1. I4/m Nb$_{5}$Se$_{4}$(100) on Fm-3m ZrO$_{2}$(110), fit 2: r2SCAN+rVV10 with HSE06 band edges (remark: this method failed a lab check: a barrier's change between two metals on one substrate) n-type barrier height 0.705 eV, p-type barrier height 4.29 eV
2. Fm-3m Co$_{2}$FeAl(111) on P-3m1 La$_{2}$O$_{3}$(0001): r2SCAN+rVV10 with HSE06 band edges (remark: this method failed a lab check: a barrier's change between two metals on one substrate) n-type barrier height 1.34 eV, p-type barrier height 3.94 eV
3. single-layer PdSe$_{2}$ in contact with Cu(100): r2SCAN+rVV10 with HSE06 band edges (remark: the sheet didn't stay whole; this method failed a lab check: a barrier's change between two contacts, against spectra) n-type barrier height 0.912 eV, p-type barrier height 1.33 eV
4. Ge(001) covered by Co: r2SCAN with HSE06 band edges n-type barrier height 0.526 eV, p-type barrier height 0.127 eV [experimental value: Co on Ge: Schottky barrier for electrons = 0.5 eV (300 K, n-type)]
5. P4/mmm FePd(101) on Fm-3m Mg$_{2}$Ge(111): r2SCAN+rVV10 with HSE06 band edges (remark: this method failed a lab check: a barrier's change between two metals on one substrate) n-type barrier height -0.00147 eV, p-type barrier height 0.423 eV
6. P6$_{3}$/mmc Ti$_{2}$AlC(0001) on Pm-3m PbTiO$_{3}$(110): r2SCAN+rVV10 with HSE06 band edges (remark: this method failed a lab check: a barrier's change between two metals on one substrate) n-type barrier height 0.148 eV, p-type barrier height 2.56 eV
7. P6/mmm YB$_{2}$(11-20) on P-3m1 ThCu$_{2}$P$_{2}$(10-11): r2SCAN+rVV10 with HSE06 band edges (remark: this method failed a lab check: a barrier's change between two metals on one substrate) n-type barrier height -0.142 eV, p-type barrier height 0.491 eV
8. In(101) on HfO2(210) (polar orthorhombic hafnia structure): r2SCAN+rVV10 with HSE06 band edges n-type barrier height 2.12 eV
9. P42/n Hf3Ge(100) on Fd-3m C(100): r2SCAN+rVV10 with HSE06 band edges (remark: this method failed a lab check: a barrier's change between two metals on one substrate) n-type barrier height 3.95 eV, p-type barrier height 1.35 eV
10. Fd-3m Bi2Ir2O7(111) on R3m InSe(0001): r2SCAN+rVV10 with HSE06 band edges (remark: this method failed a lab check: a barrier's change between two metals on one substrate) n-type barrier height -0.137 eV, p-type barrier height 1.26 eV
11. interface between Ti(0001) and YF$_{3}$(111) (β-YF3 type): r2SCAN+rVV10 with HSE06 band edges n-type barrier height 2.99 eV
12. Fm-3m AcH$_{2}$(111) on Fm-3m Cs$_{2}$ZrCl$_{6}$(111): r2SCAN+rVV10 with HSE06 band edges (remark: this method failed a lab check: a barrier's change between two metals on one substrate) n-type barrier height 0.385 eV, p-type barrier height 4.54 eV
13. Fm-3m Pt(110) on C2/m ZnV$_{2}$O$_{6}$(001): r2SCAN+rVV10 with HSE06 band edges (remark: this method failed a lab check: a barrier's change between two metals on one substrate) n-type barrier height 1.03 eV, p-type barrier height 2.56 eV
14. C2/c Cu6Sn5(001) on P42/nmc ZrO2(100): r2SCAN+rVV10 with HSE06 band edges (remark: this method failed a lab check: a barrier's change between two metals on one substrate) n-type barrier height 1.55 eV, p-type barrier height 4.14 eV
15. single-layer PtTe$_{2}$ in contact with RuO$_{2}$(110): r2SCAN+rVV10 with HSE06 band edges (remark: this method failed a lab check: a barrier's change between two contacts, against spectra) n-type barrier height 0.833 eV, p-type barrier height -0.182 eV
16. Fm-3m Au(111) on P-3m1 La$_{2}$O$_{2}$Se(01-11): r2SCAN+rVV10 with HSE06 band edges (remark: this method failed a lab check: a barrier's change between two metals on one substrate) n-type barrier height 1.93 eV, p-type barrier height 1.33 eV